Calculated properties

CH3/Si(111) at 1 ML coverage (one CH3 atop each surface Si), band of the umbrella of CH3 bonded to Si (9 modes per cell), 1.2 nm² cell / r²SCAN+rVV10 (remark: not checked against measurements; this method's intensities are noisy on Si and Ge, and weak ones by twofold or more) / IR intensity per cell with the field normal to the surface 43 km/mol
SiO2(101) (α-cristobalite, 4.9 single silanols/nm²), band of the bend of OH bonded to Si (mixed with the motion of the slab's own bonds; Si-O stretch of OH bonded to Si; 4 modes per cell) at the reacting site before the step O-H* + HfCp(NMe2)3 → O-Hf(C5H5)(NMe2)2* + HNMe2, 1.6 nm² cell / DFT (PBEsol) (remark: not checked against measurements) / IR intensity per cell with the field normal to the surface 37 km/mol
β-Si3N4(0001) functionalized with NH2 at 6.0/nm² and NH at 6.0/nm², band of the scissor of NH2 bonded to Si (one mode per cell) at the reacting site before the step N-MoCl4* + NH3 → N-MoCl3(NH2)* + HCl (earlier: MoCl5 binds at N-H and loses Cl as HCl; one surface proton had also moved), 1.5 nm² cell / DFT (PBEsol) (remark: not checked against measurements) / IR intensity per cell with the field normal to the surface 18 km/mol
HfO2(-111) (monoclinic, clean surface), band of the Hf-Cl stretch of Cl bonded to Hf (one mode per cell) at the reacting site after the step HfCl4 → HfCl3* + Cl*, 1.3 nm² cell / DFT (PBEsol) (remark: not checked against measurements; the product may have lower forms; rough, from few k-points) / infrared intensity per cell, sum of the two in-plane polarizations 77 km/mol